Simulation summary

We ran LDA on Co4GeSi3 (R3) (+1.5% uniaxial strain along [0001]) and found that its V/N is 11 Å³ per atom.

We ran PBE on Sr2TiNbO6 (P4/mmm) and found that its V/N is 13 Å³ per atom.